Simulation summary

PBE gives the (11-20) face of hexagonal tantalum carbide (space group No. 194) (3.7 Å thick layer) a mean distance to the nearest neighbour of 2.043 Å, a distance between the film's outermost nuclei of 1.909 Å and a shortest distance between two atoms of 2.043 Å.

PBEsol predicts that the (11-20) surface of ZrMoN2 (space group P-6m2) (8.8 Å film) has a mean distance to the nearest neighbour of 2.107 Å, a distance between the film's outermost nuclei of 7.578 Å and a shortest distance between two atoms of 1.988 Å.

r2SCAN gives the (100) face of tetragonal lanthanum copper oxyselenide (space group No. 129) (6.0 Å thick layer) a mean distance to the nearest neighbour of 2.330 Å, a distance between the film's outermost nuclei of 4.385 Å and a shortest distance between two atoms of 2.253 Å.

rev-vdW-DF2 gives a sheet of Sn2SSe (space group Pmc21) (3 layers) a mean distance to the nearest neighbour of 2.684 Å, a height between the outermost atoms of 14.36 Å and a mean spacing of the layers of 5.721 Å.

PBE gives the (11-20) surface of hexagonal MnNiGe (space group P63/mmc) (8.2 Å film) a mean distance to the nearest neighbour of 2.442 Å, a distance between the film's outermost nuclei of 6.421 Å and a shortest distance between two atoms of 2.321 Å.

PBEsol gives the (001) face of orthorhombic TiMo2Si6 (space group No. 21) (6.5 Å thick layer) a mean distance to the nearest neighbour of 2.509 Å, a distance between the film's outermost nuclei of 4.419 Å and a shortest distance between two atoms of 2.449 Å.

PBEsol predicts that the (110) face of cubic cadmium fluoride (9.5 Å thick layer) has a mean distance to the nearest neighbour of 2.287 Å, a distance between the film's outermost nuclei of 7.680 Å and a shortest distance between two atoms of 2.247 Å.

PBE gives the (100) face of alpha-NbPd3 (7.9 Å thick layer) a mean distance to the nearest neighbour of 2.675 Å, a distance between the film's outermost nuclei of 5.939 Å and a shortest distance between two atoms of 2.652 Å.

LDA gives the (100) surface of PdSe2 (space group Pa-3) (9.3 Å film) a mean distance to the nearest neighbour of 2.439 Å, a distance between the film's outermost nuclei of 7.657 Å and a shortest distance between two atoms of 2.382 Å.

r2SCAN gives the (010) face of orthorhombic niobium pentoxide (space group No. 59) (19.5 Å thick layer) a mean distance to the nearest neighbour of 1.859 Å, a distance between the film's outermost nuclei of 17.49 Å and a shortest distance between two atoms of 1.780 Å.

r2SCAN+rVV10 gives a sheet of r-BN (space group R3m) (2 layers) a mean distance to the nearest neighbour of 1.443 Å, a height between the outermost atoms of 3.293 Å and a mean spacing of the layers of 3.291 Å.

PBE predicts that the (100) face of monoclinic NbW2Mo2 (space group No. 12) (13.1 Å thick layer) has a mean distance to the nearest neighbour of 2.667 Å, a distance between the film's outermost nuclei of 11.43 Å and a shortest distance between two atoms of 2.600 Å.

PBE gives a (001) slab of Ag2Al3 (around 10 Å in thickness, indices relative to the ordered structure's axes, outermost Al exchanged for In) a mean distance to the nearest neighbour of 2.778 Å, a height between the outermost atoms of 9.593 Å and a distance from a replaced site to the nearest atom of the rest of the film of 2.990 Å.

PBEsol gives the (11-20) face of rhombohedral TaHgS2 (space group No. 166) (5.0 Å thick layer) a mean distance to the nearest neighbour of 2.555 Å, a distance between the film's outermost nuclei of 3.774 Å and a shortest distance between two atoms of 2.310 Å.

PBE gives the (010) face of orthorhombic sodium telluride (space group No. 62) (9.6 Å thick layer) a mean distance to the nearest neighbour of 3.048 Å, a distance between the film's outermost nuclei of 7.683 Å and a shortest distance between two atoms of 3.004 Å.

PBE gives the (10-11) face of ilmenite-type lithium niobate (8.7 Å thick layer) a mean distance to the nearest neighbour of 1.890 Å, a distance between the film's outermost nuclei of 8.041 Å and a shortest distance between two atoms of 1.769 Å.